Relaxed structures from a DFT study of P on C's site at the Si core of the basal 30° Shockley partial in SiC (P63mc)

They can include metastable forms and reference structures, such as a clean host or a free molecule. Learned potentials proposed many of the starting structures, and made any amorphous part.

The defect in the dipole's cell (C447PSi448, charge +2, net moment 1 μB), relaxed in r2SCAN:
896
Lattice="19.1785 -20.1684 -0.681 18.2296 20.1684 0.7312 0 0 12.3107" pbc="T T T"
Si 26.058 -2.056 -0.02
Si 11.867 0.264 0.047
Si 17.141 0.313 0.034
Si 20.801 -2.199 0.134
C 15.394 -0.33 0.089
C 17.272 -17.956 0.187
Si 20.838 -17.333 0.193
C 20.887 -15.443 0.247
C 20.893 -5.354 0.243
Si 19.097 -4.73 0.23
C 19.045 -2.834 0.16
C 24.377 -2.804 0.158
Si 15.486 -2.219 0.194
C 15.554 -15.432 0.282
Si 19.116 -14.808 0.258
C 19.14 -12.913 0.289
C 24.501 -12.931 0.313
Si 15.587 -12.284 0.323
Si 20.925 -12.293 0.29
C 15.592 -10.402 0.324
C 20.931 -10.4 0.302
Si 17.368 -9.771 0.301
Si 22.711 -9.77 0.323
C 17.361 -7.879 0.284
C 22.704 -7.864 0.317
Si 15.58 -7.26 0.299
Si 20.913 -7.248 0.284
C 15.56 -5.375 0.272
C 26.265 -5.35 0.337
Si 13.779 -4.755 0.312
Si 24.458 -4.715 0.271
C 13.74 -2.863 0.277
Si 10.249 -2.318 0.337
C 13.806 -12.9 0.362
C 10.257 -10.389 0.427
C 26.287 -10.412 0.382
Si 12.037 -9.771 0.375
Si 28.072 -9.787 0.448
C 12.033 -7.891 0.356
Si 10.253 -7.283 0.417
Si 26.272 -7.263 0.375
C 10.249 -5.413 0.422
C 28.067 -7.869 0.475
Si 8.479 -4.784 0.496
Si 29.912 -4.712 0.542
C 8.486 -2.906 0.535
C 31.682 -5.354 0.595
C 29.99 -2.799 0.591
Si 5.001 -2.222 0.65
Si 8.667 0.246 0.592
C 3.222 -2.845 0.665
Si 31.804 -2.19 0.669
C 5.074 -0.328 0.748
C 31.893 -0.292 0.826
Si 3.328 0.312 0.776
Si 35.43 0.324 0.831
Si 30.173 0.38 0.888
C 3.426 2.201 0.872
Si 7.051 2.784 0.937
C 8.848 2.113 0.989
C 30.21 2.262 1.015
Si 33.748 2.852 0.956
C 7.09 4.682 0.995
Si 5.304 5.333 0.963
Si 7.112 7.849 1.039
Si 28.486 2.984 1.141
Si 10.698 5.291 1.121
Si 32.023 5.384 1.066
C 10.691 7.207 1.123
C 28.49 4.831 1.163
Si 26.709 5.43 1.242
C 26.708 7.301 1.233
Si 12.474 7.846 1.205
Si 28.487 7.911 1.172
C 12.468 9.748 1.213
Si 24.926 10.403 1.228
C 24.929 12.282 1.223
Si 12.482 12.913 1.246
C 24.998 2.259 1.324
C 12.498 4.682 1.258
C 23.182 4.757 1.325
Si 16.075 5.349 1.329
Si 21.4 5.378 1.345
C 16.053 7.246 1.284
C 21.384 7.267 1.311
Si 17.827 7.877 1.305
Si 23.152 7.902 1.286
C 17.819 9.766 1.292
C 23.15 9.778 1.267
Si 14.252 10.384 1.261
Si 19.597 10.401 1.293
C 14.258 12.288 1.28
C 19.605 12.293 1.299
Si 17.831 12.914 1.308
Si 23.16 12.911 1.27
C 17.856 14.805 1.338
C 23.175 14.792 1.3
Si 16.089 15.437 1.336
Si 21.413 15.431 1.336
C 14.34 2.189 1.424
C 19.706 2.217 1.432
Si 12.523 2.784 1.355
Si 17.913 2.839 1.43
Si 23.216 2.875 1.377
C 17.865 4.727 1.36
C 16.139 17.334 1.395
Si 17.932 17.964 1.414
C 23.339 -0.294 1.535
Si 19.801 0.324 1.54
Si 25.056 0.371 1.45
C 18.005 19.859 1.491
C 18.058 -0.321 1.579
Si 14.449 0.298 1.602
C 19.932 -17.959 1.718
Si 18.172 -17.327 1.736
C 16.39 -2.846 1.733
C 21.721 -2.822 1.697
Si 18.142 -2.209 1.688
Si 23.478 -2.176 1.691
C 12.662 -0.352 1.695
C 18.216 -15.439 1.791
Si 16.451 -14.801 1.821
Si 21.793 -14.818 1.796
C 21.817 -12.919 1.827
Si 18.253 -12.289 1.833
Si 23.605 -12.302 1.849
C 18.259 -10.401 1.839
Si 20.037 -9.77 1.838
C 14.694 -7.88 1.847
C 20.029 -7.872 1.825
Si 18.244 -7.253 1.816
C 18.223 -5.365 1.781
C 23.579 -5.334 1.819
Si 16.436 -4.739 1.793
Si 21.772 -4.72 1.776
P 27.228 -2.694 1.773
Si 12.826 -2.234 1.808
C 16.471 -12.911 1.853
Si 12.926 -12.269 1.913
C 12.927 -10.396 1.906
C 23.607 -10.403 1.868
Si 14.702 -9.769 1.866
Si 25.39 -9.779 1.913
C 25.384 -7.864 1.919
Si 12.912 -7.264 1.883
Si 23.593 -7.241 1.86
C 12.893 -5.379 1.867
Si 27.195 -4.902 1.906
Si 11.112 -4.757 1.944
Si 9.364 -9.771 1.975
C 9.362 -7.898 1.962
Si 7.59 -7.274 2.022
Si 28.988 -7.274 2.034
C 7.598 -5.4 2.045
C 11.066 -2.832 1.951
C 29.005 -5.367 2.051
Si 5.84 -4.749 2.105
Si 7.666 -2.259 2.117
Si 32.595 -4.727 2.158
C 5.877 -2.856 2.163
C 32.647 -2.823 2.226
Si 2.353 -2.209 2.215
Si 29.31 -2.077 2.183
C 7.827 -0.368 2.195
Si 34.452 -2.201 2.264
C 2.421 -0.314 2.292
Si 0.672 0.319 2.314
Si 6.027 0.286 2.276
C 34.531 -0.305 2.361
Si 32.784 0.337 2.395
Si 27.645 0.546 2.362
C 6.126 2.173 2.444
Si 4.346 2.817 2.428
C 29.327 -0.239 2.452
C 32.851 2.223 2.491
C 4.394 4.711 2.486
Si 9.781 2.724 2.619
Si 31.108 2.878 2.559
C 9.792 4.643 2.625
C 31.128 4.758 2.611
Si 8.001 5.303 2.558
C 8.008 7.216 2.584
C 27.626 2.365 2.707
Si 29.375 5.427 2.692
C 29.377 7.298 2.704
Si 9.794 7.839 2.652
C 9.79 9.747 2.679
Si 11.578 10.374 2.745
Si 25.854 2.931 2.829
C 25.829 4.795 2.801
Si 13.395 5.326 2.8
Si 24.052 5.405 2.847
C 13.376 7.228 2.76
C 24.044 7.285 2.822
Si 15.155 7.863 2.811
Si 20.492 7.888 2.847
Si 25.817 7.91 2.778
C 15.146 9.757 2.806
C 20.486 9.772 2.83
C 25.816 9.779 2.759
Si 16.928 10.393 2.829
Si 22.262 10.405 2.81
C 11.585 12.281 2.771
C 16.935 12.29 2.842
C 22.269 12.292 2.811
Si 15.159 12.911 2.83
Si 20.497 12.916 2.839
C 11.607 2.134 2.897
C 22.357 2.234 2.937
C 15.191 4.713 2.868
C 20.527 4.738 2.896
Si 18.742 5.363 2.892
C 18.721 7.256 2.851
C 15.185 14.807 2.861
C 20.519 14.802 2.87
Si 18.754 15.435 2.887
C 18.798 17.33 2.944
C 26.046 -0.215 3.034
C 17.037 2.206 2.977
Si 15.236 2.824 2.951
Si 20.57 2.853 2.957
C 15.402 -0.334 3.133
C 20.701 -0.31 3.102
Si 17.145 0.312 3.091
Si 22.44 0.344 3.057
C 19.045 -2.833 3.241
Si 20.802 -2.198 3.217
C 17.274 -17.956 3.266
Si 20.839 -17.334 3.269
C 20.888 -15.443 3.325
Si 19.116 -14.809 3.335
C 15.561 -5.376 3.346
C 20.893 -5.354 3.322
Si 19.097 -4.73 3.309
C 13.741 -2.867 3.333
C 24.405 -2.792 3.288
Si 15.487 -2.222 3.259
Si 11.79 0.254 3.296
C 15.555 -15.432 3.36
C 13.807 -12.9 3.441
C 19.141 -12.914 3.367
C 24.499 -12.928 3.39
Si 15.587 -12.284 3.4
Si 20.925 -12.293 3.367
C 15.592 -10.402 3.399
C 20.931 -10.4 3.379
Si 17.369 -9.771 3.378
Si 22.711 -9.771 3.401
C 12.033 -7.891 3.433
C 17.361 -7.879 3.36
C 22.704 -7.865 3.395
Si 15.581 -7.26 3.376
Si 20.913 -7.248 3.362
Si 13.78 -4.757 3.384
Si 24.466 -4.706 3.361
C 10.257 -10.388 3.506
C 26.287 -10.412 3.463
Si 12.037 -9.771 3.451
Si 28.073 -9.788 3.53
Si 10.252 -7.284 3.485
Si 26.276 -7.261 3.481
C 10.248 -5.415 3.492
C 26.27 -5.345 3.454
Si 26.118 -2.054 3.472
C 28.069 -7.871 3.555
Si 8.476 -4.79 3.584
Si 29.911 -4.721 3.629
C 8.474 -2.917 3.646
Si 10.228 -2.316 3.598
C 31.682 -5.356 3.674
C 3.222 -2.844 3.736
C 29.994 -2.809 3.727
Si 5.002 -2.222 3.719
Si 31.805 -2.187 3.794
C 5.083 -0.327 3.791
Si 3.332 0.311 3.833
Si 8.593 0.261 3.841
C 31.886 -0.29 3.933
Si 35.434 0.324 3.914
C 3.429 2.201 3.947
Si 30.155 0.387 3.999
Si 7.037 2.799 4.022
Si 33.75 2.852 4.035
Si 5.3 5.338 4.042
C 8.812 2.137 4.085
C 30.221 2.257 4.11
C 7.082 4.692 4.074
Si 32.025 5.384 4.144
Si 7.111 7.849 4.118
C 10.218 -0.507 4.16
Si 28.493 2.942 4.22
C 28.487 4.805 4.246
Si 10.7 5.292 4.196
C 10.692 7.207 4.2
C 12.503 4.686 4.33
Si 26.713 5.425 4.32
C 26.71 7.297 4.311
Si 12.475 7.845 4.284
Si 28.487 7.913 4.251
C 12.468 9.747 4.295
C 23.15 9.778 4.344
Si 14.253 10.384 4.34
Si 24.926 10.404 4.305
C 24.93 12.283 4.3
Si 12.482 12.91 4.326
Si 23.16 12.911 4.345
C 24.996 2.285 4.403
Si 12.536 2.794 4.426
C 17.863 4.726 4.438
C 23.18 4.761 4.403
Si 16.074 5.348 4.407
Si 21.399 5.381 4.422
C 16.052 7.245 4.362
C 21.384 7.268 4.388
Si 17.827 7.877 4.383
Si 23.152 7.902 4.363
C 17.819 9.765 4.37
Si 19.597 10.4 4.371
C 14.259 12.287 4.36
C 19.605 12.293 4.378
Si 17.832 12.914 4.386
C 17.857 14.804 4.417
C 23.175 14.793 4.373
Si 16.09 15.436 4.416
Si 21.413 15.432 4.412
Si 25.096 0.417 4.527
C 14.357 2.191 4.495
C 19.702 2.217 4.51
Si 17.91 2.837 4.507
Si 23.212 2.883 4.454
C 16.14 17.333 4.478
Si 17.933 17.964 4.494
C 23.369 -0.283 4.611
Si 19.789 0.324 4.62
C 18.007 19.859 4.573
C 18.039 -0.319 4.658
Si 14.534 0.298 4.663
C 19.936 -17.96 4.796
Si 18.174 -17.328 4.815
C 16.379 -2.842 4.812
C 21.716 -2.82 4.78
Si 18.134 -2.208 4.766
Si 23.469 -2.175 4.786
C 12.846 -0.367 4.751
C 18.217 -15.439 4.869
Si 16.451 -14.801 4.9
Si 21.791 -14.814 4.874
C 16.471 -12.91 4.931
C 21.816 -12.916 4.905
Si 18.253 -12.289 4.911
Si 23.605 -12.302 4.928
C 18.258 -10.401 4.916
C 23.607 -10.403 4.947
Si 14.707 -9.775 4.944
Si 20.036 -9.77 4.915
C 14.704 -7.893 4.924
C 20.027 -7.872 4.902
Si 18.242 -7.253 4.894
Si 23.591 -7.242 4.94
C 12.927 -5.418 4.944
C 18.219 -5.364 4.859
C 23.579 -5.339 4.898
Si 16.431 -4.737 4.871
Si 21.773 -4.721 4.855
C 27.194 -2.734 4.937
Si 12.871 -2.261 4.881
Si 12.926 -12.269 4.99
C 12.928 -10.395 4.983
Si 25.39 -9.779 4.995
C 9.365 -7.889 5.04
C 25.381 -7.866 5.006
Si 12.929 -7.284 4.961
Si 11.153 -4.837 5.018
Si 27.188 -4.68 4.99
C 11.166 -3.008 5.02
Si 9.366 -9.766 5.053
Si 7.588 -7.275 5.101
Si 28.968 -7.24 5.112
C 7.59 -5.405 5.125
C 28.975 -5.321 5.128
Si 5.83 -4.755 5.183
Si 32.596 -4.73 5.239
C 5.844 -2.87 5.242
Si 7.603 -2.251 5.199
Si 29.036 -2.154 5.226
C 32.66 -2.831 5.316
Si 2.36 -2.209 5.293
Si 34.456 -2.201 5.348
C 7.615 -0.358 5.295
C 2.441 -0.314 5.369
C 34.536 -0.306 5.442
Si 0.681 0.318 5.392
Si 5.93 0.302 5.368
C 29.175 -0.259 5.486
Si 32.794 0.338 5.472
C 6.101 2.187 5.524
Si 4.335 2.829 5.509
C 32.856 2.225 5.572
Si 31.115 2.881 5.64
C 4.388 4.718 5.564
Si 8.003 5.304 5.636
Si 9.799 2.737 5.687
C 9.797 4.65 5.702
C 31.131 4.759 5.691
C 8.009 7.217 5.662
Si 9.794 7.839 5.731
C 27.595 2.365 5.784
Si 29.376 5.428 5.764
C 13.375 7.226 5.84
C 29.377 7.297 5.779
C 9.789 9.748 5.758
C 25.817 9.782 5.836
Si 11.572 10.384 5.823
C 11.571 12.297 5.849
C 10.244 -0.516 5.899
Si 25.83 2.948 5.912
C 15.189 4.712 5.949
C 25.825 4.804 5.882
Si 13.392 5.323 5.881
Si 24.047 5.41 5.925
C 18.721 7.257 5.928
C 24.043 7.288 5.9
Si 15.154 7.863 5.889
Si 20.492 7.889 5.925
Si 25.817 7.912 5.855
C 15.145 9.757 5.885
C 20.487 9.772 5.908
Si 16.928 10.393 5.907
Si 22.262 10.406 5.888
C 16.935 12.29 5.92
C 22.27 12.293 5.889
Si 15.159 12.91 5.909
Si 20.498 12.916 5.917
C 15.185 14.805 5.94
C 20.521 14.803 5.947
Si 27.616 0.559 5.997
C 11.638 2.153 5.956
C 22.355 2.236 6.012
Si 15.232 2.823 6.032
Si 20.568 2.854 6.033
C 20.527 4.739 5.973
Si 18.742 5.364 5.969
Si 18.756 15.436 5.965
C 18.802 17.331 6.023
C 25.99 -0.273 6.098
Si 22.443 0.347 6.126
C 17.033 2.207 6.059
C 15.392 -0.33 6.244
C 20.703 -0.309 6.172
Si 11.867 0.264 6.203
Si 17.138 0.313 6.188
C 17.274 -17.956 6.346
Si 20.839 -17.333 6.349
C 19.042 -2.833 6.317
C 24.431 -2.797 6.348
Si 15.485 -2.218 6.349
Si 20.798 -2.198 6.295
C 15.555 -15.431 6.439
C 20.888 -15.443 6.403
Si 19.117 -14.808 6.413
C 19.141 -12.913 6.445
Si 20.925 -12.292 6.446
C 17.36 -7.879 6.439
Si 20.912 -7.248 6.44
C 15.56 -5.375 6.427
C 20.892 -5.355 6.399
Si 19.097 -4.73 6.386
Si 24.467 -4.704 6.437
C 13.739 -2.863 6.431
Si 26.211 -2.154 6.396
C 13.807 -12.9 6.519
C 24.502 -12.93 6.468
Si 15.587 -12.284 6.479
C 15.592 -10.402 6.48
C 20.93 -10.4 6.457
C 26.289 -10.411 6.54
Si 12.037 -9.77 6.531
Si 17.368 -9.771 6.457
Si 22.711 -9.77 6.479
C 12.033 -7.891 6.511
C 22.702 -7.865 6.473
Si 15.58 -7.26 6.454
Si 26.282 -7.228 6.549
C 26.276 -5.308 6.515
Si 13.778 -4.755 6.467
Si 10.249 -2.318 6.492
C 10.257 -10.388 6.583
Si 28.071 -9.779 6.606
C 28.066 -7.859 6.632
Si 10.253 -7.283 6.573
C 10.249 -5.413 6.577
Si 8.479 -4.784 6.651
Si 29.9 -4.706 6.7
C 8.486 -2.906 6.691
Si 8.667 0.246 6.747
C 31.674 -5.35 6.751
C 3.223 -2.845 6.82
C 29.94 -2.798 6.759
Si 5.001 -2.222 6.805
Si 31.764 -2.193 6.846
C 5.075 -0.328 6.903
Si 3.329 0.312 6.931
C 31.874 -0.295 6.986
Si 35.432 0.324 6.992
C 3.426 2.202 7.028
Si 30.153 0.366 7.052
C 8.848 2.113 7.144
Si 7.051 2.784 7.093
Si 33.751 2.852 7.115
Si 5.304 5.333 7.119
C 30.209 2.249 7.177
C 7.09 4.682 7.15
Si 32.025 5.384 7.224
Si 7.113 7.851 7.196
Si 28.495 2.976 7.301
C 28.487 4.822 7.32
Si 10.698 5.292 7.277
C 10.691 7.208 7.279
Si 28.488 7.912 7.328
C 12.498 4.682 7.414
Si 26.709 5.433 7.399
C 16.053 7.246 7.44
C 26.709 7.302 7.389
Si 12.473 7.848 7.362
Si 23.152 7.903 7.441
C 12.466 9.752 7.371
C 17.819 9.766 7.448
C 23.15 9.779 7.422
Si 14.251 10.386 7.417
Si 19.597 10.401 7.448
Si 24.926 10.404 7.383
C 14.254 12.29 7.437
C 24.929 12.282 7.379
Si 12.476 12.917 7.403
Si 23.16 12.911 7.425
C 24.991 2.265 7.476
Si 12.523 2.784 7.51
Si 23.208 2.879 7.531
C 17.864 4.727 7.515
C 23.18 4.76 7.48
Si 16.075 5.35 7.484
Si 21.398 5.38 7.5
C 21.383 7.268 7.466
Si 17.827 7.877 7.46
C 19.605 12.293 7.455
Si 17.831 12.914 7.464
C 17.856 14.804 7.494
C 23.176 14.792 7.456
Si 16.089 15.436 7.494
Si 21.413 15.431 7.492
Si 25.059 0.38 7.608
C 14.34 2.189 7.579
C 19.702 2.219 7.586
Si 17.911 2.84 7.584
C 16.142 17.333 7.558
Si 17.933 17.964 7.573
C 18.053 -0.321 7.732
C 23.344 -0.293 7.689
Si 19.793 0.325 7.693
C 18.007 19.859 7.65
Si 18.137 -2.209 7.842
Si 23.484 -2.182 7.846
Si 14.448 0.298 7.757
C 19.934 -17.959 7.874
Si 18.174 -17.326 7.892
C 18.217 -15.438 7.947
C 18.221 -5.365 7.936
Si 16.435 -4.739 7.948
Si 21.772 -4.721 7.931
C 16.386 -2.846 7.888
C 21.721 -2.822 7.851
C 12.661 -0.352 7.85
Si 16.452 -14.8 7.977
Si 21.794 -14.817 7.951
C 16.472 -12.911 8.008
C 21.818 -12.918 7.982
Si 18.253 -12.289 7.988
Si 23.606 -12.3 8.005
C 18.259 -10.401 7.994
C 23.608 -10.401 8.023
Si 14.702 -9.769 8.021
Si 20.036 -9.771 7.993
C 14.694 -7.88 8.002
C 20.027 -7.874 7.979
Si 12.912 -7.264 8.038
Si 18.243 -7.254 7.971
Si 23.592 -7.24 8.015
C 12.893 -5.379 8.022
C 23.576 -5.338 7.974
C 27.202 -2.733 7.971
Si 12.825 -2.234 7.963
Si 12.925 -12.269 8.068
C 12.927 -10.396 8.061
Si 9.364 -9.77 8.13
Si 25.392 -9.772 8.068
C 9.362 -7.897 8.117
C 25.384 -7.855 8.074
Si 11.112 -4.757 8.099
Si 27.187 -4.675 8.06
C 11.066 -2.832 8.106
Si 7.59 -7.274 8.178
Si 28.967 -7.233 8.189
C 7.598 -5.4 8.2
C 28.974 -5.318 8.206
Si 5.84 -4.749 8.26
Si 32.587 -4.725 8.314
C 5.877 -2.856 8.318
Si 7.666 -2.259 8.272
Si 29.041 -2.173 8.291
C 32.635 -2.824 8.381
Si 2.355 -2.209 8.37
Si 34.442 -2.201 8.42
C 7.827 -0.368 8.35
C 2.423 -0.314 8.448
Si 6.027 0.286 8.432
C 34.52 -0.305 8.517
Si 0.674 0.32 8.47
C 29.224 -0.284 8.566
Si 32.77 0.336 8.55
Si 27.606 0.557 8.645
C 6.126 2.173 8.599
C 32.848 2.222 8.647
Si 4.346 2.817 8.584
C 4.395 4.711 8.642
Si 31.105 2.874 8.719
Si 8.002 5.303 8.714
C 8.009 7.216 8.739
Si 9.781 2.724 8.775
C 9.792 4.643 8.78
C 31.127 4.754 8.767
Si 29.374 5.425 8.849
Si 9.793 7.842 8.808
C 9.788 9.752 8.835
C 27.605 2.363 8.857
C 13.376 7.23 8.916
C 29.376 7.296 8.858
Si 25.816 7.911 8.934
C 25.816 9.78 8.915
Si 11.571 10.387 8.901
C 11.57 12.299 8.927
Si 25.832 2.943 8.984
C 15.191 4.713 9.024
C 25.826 4.801 8.955
Si 13.394 5.327 8.955
Si 18.741 5.364 9.047
Si 24.047 5.409 9.003
C 18.721 7.257 9.006
C 24.043 7.287 8.978
Si 15.154 7.865 8.966
Si 20.491 7.889 9.003
C 15.145 9.759 8.962
C 20.486 9.772 8.986
Si 16.927 10.394 8.984
Si 22.262 10.406 8.965
C 16.933 12.291 8.997
C 22.269 12.292 8.967
Si 15.156 12.913 8.985
Si 20.498 12.916 8.994
C 15.18 14.808 9.017
C 20.52 14.801 9.025
Si 18.755 15.435 9.042
C 11.607 2.134 9.052
C 17.036 2.207 9.133
C 22.35 2.236 9.088
Si 15.236 2.824 9.107
Si 20.566 2.855 9.111
C 20.525 4.74 9.051
C 18.802 17.329 9.1
C 20.69 -0.31 9.248
C 26.037 -0.248 9.163
Si 17.143 0.312 9.246
Si 22.425 0.345 9.203
C 15.401 -0.334 9.288
C 17.273 -17.955 9.42
Si 20.84 -17.333 9.425
C 19.038 -2.835 9.393
C 24.435 -2.789 9.415
Si 15.486 -2.222 9.415
Si 20.792 -2.199 9.364
Si 26.219 -2.135 9.41
C 15.555 -15.431 9.514
C 20.889 -15.443 9.48
Si 19.117 -14.808 9.49
C 19.141 -12.914 9.522
C 24.499 -12.927 9.546
Si 20.925 -12.293 9.523
C 20.93 -10.4 9.534
Si 17.368 -9.771 9.534
C 17.36 -7.879 9.516
C 22.7 -7.868 9.548
Si 15.58 -7.26 9.531
Si 20.912 -7.25 9.516
C 15.561 -5.376 9.502
C 20.89 -5.356 9.475
Si 13.78 -4.757 9.54
Si 19.095 -4.73 9.463
Si 24.468 -4.701 9.508
C 13.74 -2.867 9.489
Si 11.79 0.254 9.451
C 13.807 -12.9 9.595
Si 15.588 -12.284 9.555
C 15.592 -10.402 9.554
C 26.289 -10.411 9.615
Si 12.037 -9.77 9.607
Si 22.71 -9.772 9.555
C 12.033 -7.891 9.589
Si 10.253 -7.284 9.641
Si 26.28 -7.229 9.621
C 10.248 -5.415 9.647
C 26.275 -5.309 9.588
C 10.257 -10.388 9.66
Si 28.071 -9.778 9.683
C 28.066 -7.858 9.709
Si 8.476 -4.79 9.74
C 31.672 -5.348 9.829
Si 29.896 -4.702 9.778
C 8.474 -2.917 9.801
C 29.932 -2.794 9.844
Si 10.228 -2.316 9.753
C 3.223 -2.844 9.892
Si 5.003 -2.222 9.874
Si 31.756 -2.188 9.923
C 5.084 -0.327 9.947
Si 3.333 0.311 9.988
Si 8.594 0.261 9.996
C 31.846 -0.29 10.073
Si 35.431 0.325 10.065
C 3.429 2.201 10.102
Si 30.103 0.371 10.153
C 8.812 2.137 10.241
Si 7.037 2.799 10.178
Si 33.749 2.853 10.189
C 7.082 4.692 10.23
Si 5.301 5.338 10.197
C 10.218 -0.507 10.316
C 30.201 2.248 10.257
Si 32.025 5.384 10.299
Si 7.112 7.85 10.272
Si 28.477 2.94 10.392
C 28.482 4.803 10.398
Si 10.7 5.292 10.351
C 10.692 7.208 10.354
Si 12.474 7.848 10.438
Si 28.487 7.913 10.406
C 12.466 9.752 10.449
C 24.986 2.282 10.543
C 12.503 4.686 10.485
Si 26.709 5.426 10.477
C 16.052 7.245 10.517
C 21.383 7.269 10.543
C 26.709 7.298 10.466
Si 17.827 7.877 10.538
Si 23.151 7.903 10.519
C 17.819 9.766 10.526
C 23.15 9.779 10.499
Si 14.25 10.387 10.494
Si 19.597 10.4 10.526
Si 24.926 10.404 10.461
C 14.254 12.291 10.514
C 19.605 12.293 10.533
C 24.93 12.283 10.455
Si 12.475 12.919 10.48
Si 17.831 12.914 10.541
Si 23.16 12.911 10.501
C 23.176 14.793 10.529
Si 25.066 0.41 10.645
Si 12.536 2.794 10.581
Si 23.207 2.883 10.605
C 17.863 4.726 10.594
C 23.178 4.762 10.557
Si 16.074 5.348 10.562
Si 21.397 5.381 10.577
C 17.856 14.804 10.572
Si 16.089 15.436 10.569
Si 21.413 15.432 10.567
C 16.142 17.333 10.627
Si 17.933 17.964 10.647
C 23.342 -0.284 10.741
C 14.357 2.191 10.651
C 19.702 2.217 10.666
Si 17.91 2.838 10.663
C 18.006 19.859 10.726
C 18.038 -0.32 10.813
Si 14.534 0.297 10.819
Si 19.787 0.323 10.772
C 21.707 -2.823 10.918
Si 18.134 -2.209 10.92
Si 23.454 -2.174 10.893
C 12.847 -0.367 10.907
C 19.936 -17.96 10.95
Si 18.174 -17.327 10.968
C 18.217 -15.439 11.024
Si 21.791 -14.814 11.029
Si 18.242 -7.253 11.049
C 18.219 -5.364 11.014
C 23.575 -5.343 11.045
Si 16.431 -4.737 11.027
Si 21.77 -4.723 11.005
C 16.378 -2.843 10.967
C 27.184 -2.731 11.006
Si 12.871 -2.261 11.037
Si 16.451 -14.801 11.054
C 16.471 -12.91 11.086
C 21.816 -12.917 11.06
Si 12.926 -12.268 11.145
Si 18.253 -12.289 11.066
Si 23.604 -12.302 11.083
C 12.928 -10.395 11.139
C 18.258 -10.401 11.072
C 23.606 -10.404 11.101
Si 14.707 -9.774 11.099
Si 20.036 -9.77 11.071
Si 25.389 -9.78 11.141
C 14.705 -7.893 11.08
C 20.027 -7.873 11.057
C 25.379 -7.869 11.142
Si 12.929 -7.284 11.116
Si 23.59 -7.244 11.088
C 12.927 -5.418 11.1
Si 27.181 -4.677 11.129
Si 9.366 -9.767 11.208
C 9.365 -7.89 11.196
Si 11.153 -4.837 11.173
C 11.166 -3.008 11.176
Si 7.588 -7.275 11.257
Si 28.966 -7.235 11.266
C 7.59 -5.405 11.281
C 28.972 -5.313 11.287
Si 5.83 -4.755 11.339
Si 32.594 -4.728 11.387
C 5.844 -2.87 11.398
C 32.656 -2.828 11.442
Si 7.603 -2.251 11.354
Si 2.36 -2.209 11.447
Si 29.029 -2.142 11.374
Si 34.453 -2.2 11.489
C 7.615 -0.358 11.451
C 2.44 -0.314 11.523
Si 0.681 0.318 11.545
Si 5.93 0.302 11.523
C 34.528 -0.304 11.586
Si 32.783 0.341 11.614
C 29.156 -0.255 11.661
C 6.102 2.187 11.68
C 32.85 2.226 11.721
Si 4.335 2.829 11.664
C 4.388 4.718 11.72
Si 9.8 2.737 11.842
Si 31.107 2.881 11.788
C 31.128 4.76 11.841
Si 8.003 5.304 11.79
C 8.009 7.217 11.817
C 27.588 2.371 11.937
C 9.797 4.65 11.857
Si 29.374 5.429 11.918
C 29.377 7.299 11.932
Si 9.794 7.84 11.884
C 9.789 9.749 11.91
C 25.82 4.801 12.035
Si 13.393 5.323 12.036
C 13.375 7.226 11.993
Si 15.154 7.863 12.044
Si 25.816 7.912 12.011
C 15.145 9.758 12.039
C 25.816 9.782 11.992
Si 11.571 10.385 11.978
Si 22.262 10.406 12.043
C 11.57 12.3 12.005
C 22.27 12.293 12.044
C 10.244 -0.516 12.055
C 11.638 2.153 12.112
Si 25.832 2.94 12.06
C 15.19 4.712 12.104
C 20.527 4.738 12.128
Si 18.742 5.363 12.124
Si 24.047 5.409 12.081
C 18.721 7.256 12.084
C 24.042 7.288 12.055
Si 20.492 7.889 12.081
C 20.487 9.772 12.063
Si 16.927 10.393 12.062
C 16.934 12.29 12.075
Si 15.159 12.911 12.062
Si 20.498 12.916 12.072
C 15.184 14.806 12.093
C 20.521 14.803 12.102
Si 18.755 15.436 12.12
C 25.914 -0.229 12.177
C 17.035 2.207 12.215
C 22.358 2.234 12.168
Si 15.233 2.823 12.188
Si 20.571 2.853 12.189
C 18.802 17.331 12.176
C 20.702 -0.311 12.326
Si 22.442 0.343 12.274
Si 27.585 0.556 12.293
